First-principles data

1. CoRuSc2 (#225): PBEsol+SOC DOS near EF (about ±0.2 eV) 0.654 states/eV per atom
2. AlRu2Mo, thin (110)-oriented layer, ~8 Å thick, outermost Ru replaced by Co: GGA-PBEsol DOS near EF (about ±0.2 eV) 0.822 states/eV per atom, spin polarization P close to the Fermi level -20.94 %, largest atomic spin magnetic moment 0.637 μB
3. H3SBr (#160), neutral H vacancy defect (VH), 35-atom supercell: SCAN+rVV10 calculated maximum gap around the Fermi energy 3.449 eV, calculated highest occupied to lowest unoccupied eigenvalue gap 1.236 eV
4. Mn3RuS6 (#148): r²SCAN (remark: not the ground state) unit cell dimension a 6.044 angstrom, lattice parameter c 16.33 angstrom
5. Rh4CuNiAl6 (C2/m): HSE06 formation energy per atom -1.03 eV atom⁻¹
6. InSiTe3 (#162), Sr replacing In (SrIn), 1 out of 6: PET-OMat-S+D3(BJ) (machine-learned potential) energy of substitution -1.86 eV
7. GaIn2Sc6Al3N12 (#2): HSE06 calculated VBM–CBM gap 2.53 eV
8. TaTlCsCl6 (#156): PET-OMat-S (machine-learned potential) highest zone-center phonon frequency of the computed cell 320.3 cm⁻¹